Simulation summary

the reaction AlH3I* → AlH3* + I* on Cu(111) / rev-vdW-DF2 / dTS(Al-I), breaking bond: 3.29 Å / TS imaginary mode frequency with a frozen slab (absolute value): 98 cm^-1 / net Bader charge on the adsorbate in the activated complex: -0.03 e / zero-point vibrational energy correction to the forward reaction barrier: 0.01 eV
bond-breaking step Al(N(CH3)2)I2_ads → Al(N(CH3)2)I_ads + I_ads on the Al/Sc-terminated Al3Sc(111) slab / rev-vdW-DF2 / dTS(Al-I), breaking bond: 3.47 Å / TS imaginary mode frequency with a frozen slab (absolute value): 31 cm^-1 / net Bader charge on the adsorbate in the activated complex: -1.06 e / zero-point vibrational energy correction to the forward reaction barrier: -0.01 eV
surface decomposition of Al(CH3)I* to Al(CH3)* + I* on the Al termination of Al3Ti(110) / rev-vdW-DF2 / dTS(Al-I), breaking bond: 3.19 Å / TS imaginary mode frequency with a frozen slab (absolute value): 24 cm^-1 / net Bader charge on the adsorbate in the activated complex: -0.60 e / zero-point vibrational energy correction to the forward reaction barrier: 0.00 eV
formation of Al(N(CH3)2)3* and I* from Al(N(CH3)2)3I* on the Al-terminated (001) facet of θ-phase CuAl2 / rev-vdW-DF2 / dTS(Al-I), breaking bond: 2.83 Å / TS imaginary mode frequency with a frozen slab (absolute value): 36 cm^-1 / net Bader charge on the adsorbate in the activated complex: -1.09 e / zero-point vibrational energy correction to the forward reaction barrier: -0.05 eV
the reaction AlBr2I* → AlBr2* + I* on Al-terminated γ-TiAl(110) / rev-vdW-DF2 (remark: the saddle is mainly another motion than the bond's breaking) / dTS(Al-I), breaking bond: 2.82 Å / TS imaginary mode frequency with a frozen slab (absolute value): 17 cm^-1 / net Bader charge on the adsorbate in the activated complex: -1.22 e / zero-point vibrational energy correction to the forward reaction barrier: 0.00 eV
elementary step AlClI* → AlCl* + I* at the Al/Rh-terminated (110) surface of RhAl / rev-vdW-DF2 (remark: DFT didn't follow the whole path) / dTS(Al-I), breaking bond: 2.73 Å / TS imaginary mode frequency with a frozen slab (absolute value): 24 cm^-1 / net Bader charge on the adsorbate in the activated complex: 0.58 e / zero-point vibrational energy correction to the forward reaction barrier: 0.00 eV
the reaction Al(acac)I* → Al(acac)* + I* on Al/Ir-terminated IrAl(110), acac: acetylacetonate / rev-vdW-DF2 (remark: DFT didn't follow the whole path) / dTS(Al-I), breaking bond: 2.92 Å / TS imaginary mode frequency with a frozen slab (absolute value): 23 cm^-1 / net Bader charge on the adsorbate in the activated complex: 0.88 e / zero-point vibrational energy correction to the forward reaction barrier: 0.01 eV